Computed values

At the r2SCAN+U level, Cl3 Mn8 O10 (P1) shows an electron occupation of the 3d subshell per manganese atom of 4.9, an occupied Mn 3d band centre relative to the VBM of -3.70 eV, an electron occupation of the 2p subshell per oxygen atom of 5.1, an occupied O 2p band centre relative to the VBM of -3.59 eV, an electron occupation of the 3p subshell per chlorine atom of 5.6 and an occupied Cl 3p band centre relative to the VBM of -3.20 eV.
According to DFT-r2SCAN, Ca8 In2 Si1 (Immm) has an electron occupation of the 5s subshell per indium atom of 1.6, a band center ε_5s − EF of occupied In states of -5.32 eV, an electron occupation of the 5p subshell per indium atom of 4.0, a band center ε_5p − EF of occupied In states of -1.24 eV, an electron occupation of the 3p subshell per silicon atom of 4.3 and a band center ε_3p − EF of occupied Si states of -2.00 eV.
At the r2SCAN+rVV10 level, C7H7N3O3 (Pmn21) shows an electron occupation of the 2p subshell per carbon atom of 2.6, an occupied C 2p band centre relative to the VBM of -5.36 eV, an electron occupation of the 1s subshell per hydrogen atom of 0.6, an occupied H 1s band centre relative to the VBM of -5.99 eV, an electron occupation of the 2p subshell per oxygen atom of 4.5 and an occupied O 2p band centre relative to the VBM of -2.86 eV.
At the r2SCAN+rVV10 level, Ba1 Br15 Cs2 O3 Ta6 (P-31c) shows an electron occupation of the 2p subshell per oxygen atom of 4.8, a band center ε_2p − EF of occupied O states of -4.99 eV, an electron occupation of the 4p subshell per bromine atom of 5.4 and a band center ε_4p − EF of occupied Br states of -3.24 eV.
At the DFT-r2SCAN level, Au2 Eu1 Si2 (I4/mmm) shows an electron occupation of the 3p subshell per silicon atom of 3.0 and a band center ε_3p − EF of occupied Si states of -3.81 eV.
At the r2SCAN+rVV10 level, Bi3 S8 Tl3 U1 (R-3m) shows an electron occupation of the 6s subshell per thallium atom of 1.9, an occupied Tl 6s band centre relative to the VBM of -4.80 eV, an electron occupation of the 6p subshell per thallium atom of 0.9, an electron occupation of the 6s subshell per bismuth atom of 2.0, an occupied Bi 6s band centre relative to the VBM of -10.51 eV and an electron occupation of the 6p subshell per bismuth atom of 2.1.
According to DFT-r2SCAN, Ge1 Pt8 Ti2 (Immm) has an electron occupation of the 3d subshell per titanium atom of 2.7, a band center ε_3d − EF of occupied Ti states of -2.83 eV, an electron occupation of the 5d subshell per platinum atom of 9.0, a band center ε_5d − EF of occupied Pt states of -3.65 eV, an electron occupation of the 4s subshell per germanium atom of 1.4 and a band center ε_4s − EF of occupied Ge states of -10.32 eV.
At the DFT-r2SCAN level, Mn1 Pd1 Pt2 (P4/mmm) shows an electron occupation of the 3d subshell per manganese atom of 5.5, a band center ε_3d − EF of occupied Mn states of -2.79 eV, an electron occupation of the 4d subshell per palladium atom of 9.3, a band center ε_4d − EF of occupied Pd states of -3.07 eV, an electron occupation of the 5d subshell per platinum atom of 9.0 and a band center ε_5d − EF of occupied Pt states of -3.20 eV.
At the r2SCAN+U+rVV10 level, I6 Mn1 Pb2 (P-31m) shows an electron occupation of the 6s subshell per lead atom of 2.0, an occupied Pb 6s band centre relative to the VBM of -6.91 eV, an electron occupation of the 6p subshell per lead atom of 1.6, an electron occupation of the 3d subshell per manganese atom of 5.3, an occupied Mn 3d band centre relative to the VBM of -3.91 eV and an electron occupation of the 5p subshell per iodine atom of 5.3.
At the r2SCAN+U level, Cu1 O16 W4 Zn3 (P2) shows an electron occupation of the 2p subshell per oxygen atom of 4.9 and an occupied O 2p band centre relative to the VBM of -2.95 eV.
According to r2SCAN+rVV10, Ba1 Br6 Cs2 In2 (C2/m) has an electron occupation of the 5p subshell per indium atom of 1.1, an electron occupation of the 4p subshell per bromine atom of 5.6 and an occupied Br 4p band centre relative to the VBM of -2.19 eV.
According to DFT-r2SCAN, Sc3RhIn2AlGe2 (Amm2) has an electron occupation of the 4p subshell per germanium atom of 3.2 and a band center ε_4p − EF of occupied Ge states of -3.41 eV.
According to r2SCAN+U+rVV10, Br6 Cs1 Mo1 Tl2 (P21/c) has an electron occupation of the 5p subshell per cesium atom of 6.0, an occupied Cs 5p band centre relative to the VBM of -7.63 eV, an electron occupation of the 6s subshell per thallium atom of 1.9, an occupied Tl 6s band centre relative to the VBM of -3.84 eV, an electron occupation of the 6p subshell per thallium atom of 0.9 and an electron occupation of the 4d subshell per molybdenum atom of 4.6.
According to DFT-r2SCAN, FeCo2RhN (P4/mmm) has an electron occupation of the 3d subshell per iron atom of 6.5, a band center ε_3d − EF of occupied Fe states of -3.45 eV, an electron occupation of the 3d subshell per cobalt atom of 7.6, a band center ε_3d − EF of occupied Co states of -2.58 eV, an electron occupation of the 4d subshell per rhodium atom of 8.4 and a band center ε_4d − EF of occupied Rh states of -2.47 eV.
According to r2SCAN+rVV10, Cl5 Ir1 Y4 (C2/m) has an electron occupation of the 4d subshell per yttrium atom of 1.8, a band center ε_4d − EF of occupied Y states of -3.14 eV, an electron occupation of the 5d subshell per iridium atom of 7.9, a band center ε_5d − EF of occupied Ir states of -3.10 eV, an electron occupation of the 3p subshell per chlorine atom of 5.4 and a band center ε_3p − EF of occupied Cl states of -6.33 eV.
At the r2SCAN+rVV10 level, HfHTeBr (R3m) shows an electron occupation of the 5d subshell per hafnium atom of 3.0, an occupied Hf 5d band centre relative to the VBM of -3.45 eV, an electron occupation of the 1s subshell per hydrogen atom of 1.1, an occupied H 1s band centre relative to the VBM of -5.27 eV, an electron occupation of the 5s subshell per tellurium atom of 1.8 and an occupied Te 5s band centre relative to the VBM of -10.52 eV.
At the r2SCAN+rVV10 level, C9H14N4NiS4 (P-1) shows an electron occupation of the 3d subshell per nickel atom of 8.6, an occupied Ni 3d band centre relative to the VBM of -1.25 eV, an electron occupation of the 2p subshell per carbon atom of 2.7, an occupied C 2p band centre relative to the VBM of -5.88 eV, an electron occupation of the 2p subshell per nitrogen atom of 3.3 and an occupied N 2p band centre relative to the VBM of -5.24 eV.
According to DFT-r2SCAN, Zr3PdCu2Al3 (P-62m) has an electron occupation of the 4d subshell per zirconium atom of 3.1, a band center ε_4d − EF of occupied Zr states of -1.89 eV, an electron occupation of the 4d subshell per palladium atom of 9.2, a band center ε_4d − EF of occupied Pd states of -4.26 eV, an electron occupation of the 3d subshell per copper atom of 9.6 and a band center ε_3d − EF of occupied Cu states of -3.49 eV.
According to DFT-r2SCAN, In4 Nb1 Rh5 (P4/mmm) has an electron occupation of the 5p subshell per indium atom of 2.0 and a band center ε_5p − EF of occupied In states of -4.14 eV.
At the DFT-r2SCAN level, Sc6GaP2Se3 (C2/m) shows an electron occupation of the 3p subshell per phosphorus atom of 4.1, a band center ε_3p − EF of occupied P states of -3.43 eV, an electron occupation of the 4p subshell per selenium atom of 4.8 and a band center ε_4p − EF of occupied Se states of -4.57 eV.
According to DFT-r2SCAN, La1 Mn2 Si1 (R3m) has an electron occupation of the 3p subshell per silicon atom of 3.3 and a band center ε_3p − EF of occupied Si states of -3.06 eV.
According to DFT-r2SCAN, Sn4(PO4)3 (R3c) has an electron occupation of the 2p subshell per oxygen atom of 5.0 and a band center ε_2p − EF of occupied O states of -3.76 eV.
According to r2SCAN+rVV10, Rb4IrSbCl12 (P4/mmm) has an electron occupation of the 5p subshell per antimony atom of 2.2, an electron occupation of the 3p subshell per chlorine atom of 5.5 and a band center ε_3p − EF of occupied Cl states of -3.25 eV.
According to DFT-r2SCAN, Ir1 Mn1 Ru1 Ti1 (F-43m) has an electron occupation of the 3d subshell per titanium atom of 2.8, a band center ε_3d − EF of occupied Ti states of -2.68 eV, an electron occupation of the 3d subshell per manganese atom of 5.5, a band center ε_3d − EF of occupied Mn states of -2.89 eV, an electron occupation of the 4d subshell per ruthenium atom of 7.5 and a band center ε_4d − EF of occupied Ru states of -2.52 eV.
At the DFT-r2SCAN level, CaY3Ag4 (P4/mmm) shows an electron occupation of the 4d subshell per yttrium atom of 2.2, a band center ε_4d − EF of occupied Y states of -1.86 eV, an electron occupation of the 4d subshell per silver atom of 9.8 and a band center ε_4d − EF of occupied Ag states of -5.15 eV.
According to r2SCAN+rVV10, H1 K3 Po1 (Pm-3m) has an electron occupation of the 3p subshell per potassium atom of 6.0, an occupied K 3p band centre relative to the VBM of -13.82 eV, an electron occupation of the 1s subshell per hydrogen atom of 1.6, an occupied H 1s band centre relative to the VBM of -1.42 eV, an electron occupation of the 6p subshell per polonium atom of 5.3 and an occupied Po 6p band centre relative to the VBM of -0.48 eV.
According to DFT-r2SCAN, Ce3 Hf2 P6 Sc1 (C2/m) has an electron occupation of the 5d subshell per cerium atom of 2.2, an electron occupation of the 4f subshell per cerium atom of 1.2, a band center ε_4f − EF of occupied Ce states of -0.44 eV, an electron occupation of the 3d subshell per scandium atom of 1.8, a band center ε_3d − EF of occupied Sc states of -2.77 eV and an electron occupation of the 5d subshell per hafnium atom of 2.8.
According to DFT-r2SCAN, Ag1 In1 Pd1 Zr1 (F-43m) has an electron occupation of the 5s subshell per indium atom of 1.2, a band center ε_5s − EF of occupied In states of -6.37 eV, an electron occupation of the 5p subshell per indium atom of 2.6 and a band center ε_5p − EF of occupied In states of -2.85 eV.
According to DFT-r2SCAN, KCo2Se3 (P21/m) has an electron occupation of the 3p subshell per potassium atom of 6.0, an occupied K 3p band centre relative to the VBM of -14.44 eV, an electron occupation of the 3d subshell per cobalt atom of 7.6, an occupied Co 3d band centre relative to the VBM of -2.15 eV, an electron occupation of the 4p subshell per selenium atom of 4.7 and an occupied Se 4p band centre relative to the VBM of -3.25 eV.
According to r2SCAN+rVV10, C16H10AgF6N4O2Sb (P-1) has an electron occupation of the 4d subshell per silver atom of 9.8, an occupied Ag 4d band centre relative to the VBM of -1.05 eV, an electron occupation of the 5s subshell per antimony atom of 0.6, an occupied Sb 5s band centre relative to the VBM of -9.66 eV, an electron occupation of the 5p subshell per antimony atom of 0.8 and an occupied Sb 5p band centre relative to the VBM of -6.53 eV.
At the DFT-r2SCAN level, Zr2AsN (P63/mmc) shows an electron occupation of the 4d subshell per zirconium atom of 2.8, a band center ε_4d − EF of occupied Zr states of -3.20 eV, an electron occupation of the 4s subshell per arsenic atom of 1.5, a band center ε_4s − EF of occupied As states of -11.39 eV, an electron occupation of the 4p subshell per arsenic atom of 3.8 and a band center ε_4p − EF of occupied As states of -3.30 eV.
According to DFT-r2SCAN, Ag2 As2 O7 (C2/m) has an electron occupation of the 2p subshell per oxygen atom of 5.0 and an occupied O 2p band centre relative to the VBM of -3.29 eV.